Task: estimate the r2SCAN+SOC result for the (100) surface of MgRuGa (space group Amm2) (14.7 Å thick film).
Answer: work function φ 4.17 eV

Task: estimate the PBEsol+D3 result for an atomically thin sheet of Ag2TeI6 (space group P-31m) (thickness of 2 layers).
Answer: theoretical Eg^dir 1.190 eV

Q: What does r2SCAN give for a lanthanum-on-strontium substitution in Sr2PdIn2Sn4 (space group I4/mmm) (1 out of 8)?
A: The substitutional energy is -0.52 eV.

Task: estimate the r2SCAN result for a neutral hafnium vacancy in HfTa2NbC4 (space group Pmm2) (vs. pure elements, 32 atoms/cell) (remark: doubtful).
Answer: E_form 5.64 eV

Q: What does r2SCAN give for a neutral native barium interstitial in Ba5Sr4Ca4 (space group P-1) (26-site supercell) (remark: doubtful: the cells may differ in a second way, such as a distortion that only some of them made, so their differences needn't come from the stated change)?
A: The maximum atomic displacement in the host lattice is 2.194 Å.

Task: estimate the DD-RSH-CAM result for sodalite-type C4A3.
Answer: theoretical largest eigenvalue gap in the neighborhood of the Fermi level 7.989 eV and theoretical ε(lowest unoccupied) − ε(highest occupied) 7.989 eV

Q: What does HSE06 give for a neutral tungsten vacancy in V2WFe (space group Fm-3m) (32-site supercell)?
A: The density of states N(E) averaged over approximately EF ± 0.4 eV is 0.286 states/eV per atom.

Q: What does RS-DDH give for a neutral arsenic vacancy in AgGeAsO5 (space group C2/c) (32-site supercell)?
A: The theoretical ε(lowest unoccupied) − ε(highest occupied) is 1.961 eV, the total spin moment per cell is 3 μ_B and the highest spin moment of any atom is 0.541 μ_B.